When monoclinic ScSb3Se4S2 in Pm, #6 is calculated with rVV10, the bulk modulus K is 33 GPa. We ran PBEsol on orthorhombic ordered Cd0.2Hg0.2Zn0.6Te in Imm2, #44 and found that its bulk modulus K is 47 GPa. When tetragonal SrPdSi3 in I4mm, #107 is calculated with PET-OMAD-S (machine-learned potential), the bulk modulus K is 90 GPa. When hexagonal RbZnAs in P-6m2, #187 is calculated with PET-OMat-S (machine-learned potential), the bulk modulus K is 28 GPa. We ran LDA on ZnH2CdO2Cl2 in P3m1 and found that its bulk modulus K is 57 GPa. We ran SevenNet-0 (machine-learned potential) on Hf2Ti2C3 in I4/mmm and found that its bulk modulus K is 200 GPa. We ran MACE-MPA-0 (machine-learned potential) on trigonal Cd6S5Se in P-3m1, #164 and found that its bulk modulus K is 68 GPa. We ran PBEsol on cubic HfRuCoAl in F-43m, #216 and found that its bulk modulus K is 204 GPa. When cubic LiTiPtIn in F-43m, #216 is calculated with MACE-MPA-0 (machine-learned potential), the bulk modulus K is 134 GPa. We ran PET-OMat-S (machine-learned potential) on hexagonal ZrNiAl in P63/mmc, #194 and found that its bulk modulus K is 132 GPa. We ran GFN1-xTB (tight binding) on TaNb3S8 in C2/m and found that its bulk modulus K is 80 GPa. We ran PET-OMAD-S (machine-learned potential) on orthorhombic TaNb2Cu6In3 in Cmmm, #65 and found that its bulk modulus K is 129 GPa. We ran PBEsol on tetragonal CaAg2Zn2 in I4/mmm, #139 and found that its bulk modulus K is 68 GPa. When rhombohedral Na2RbRhCl6 in R3, #146 is calculated with PET-OMat-S+D3(BJ) (machine-learned potential), the bulk modulus K is 18 GPa. We ran PBEsol on hexagonal ZrPt2Ga in P63/mmc, #194 and found that its bulk modulus K is 196 GPa. When CaAg2Ga3 in P6/mmm is calculated with PBEsol, the bulk modulus K is 74 GPa. We ran PBEsol on tetragonal Ca2AgIn in P4/mmm, #123 and found that its bulk modulus K is 41 GPa. When WTiC2 in Amm2 is calculated with PET-OMat-S (machine-learned potential), the bulk modulus K is 276 GPa. We ran MACE-MPA-0+D3(BJ) (machine-learned potential) on orthorhombic LaGeNO2 in Imma, #74 and found that its bulk modulus K is 164 GPa. We ran MACE-MPA-0 (machine-learned potential) on tetragonal InRh2Si in P4/mmm, #123 and found that its bulk modulus K is 165 GPa. When Al4TeSeS2 in R3m is calculated with PET-MAD-S 1.6+D3(BJ) (machine-learned potential), the bulk modulus K is 29 GPa. When monoclinic CaClI in C2/m, #12 is calculated with PBEsol+D3, the bulk modulus K is 19 GPa. When tetragonal Au2ZnGeTe4 in I-4, #82 is calculated with PET-OMat-S (machine-learned potential), the bulk modulus K is 44 GPa. When tetragonal ZrTaRu2 in P4/mmm, #123 is calculated with PBEsol, the bulk modulus K is 225 GPa.